Simulation summary

We ran LAK on r²SCAN geometries on an O atom (bonded to 2 Ga and 2 Zn at 1.88 to 2.43 Å) in amorphous InGaZnO4 (cooled at 270 K/ps) (defect-free, quenched sample 4) (remark: such values missed their lab check; a learned potential made the glass) and found that its ¹⁷O quadrupole coupling constant (C_Q) is 4.36 MHz.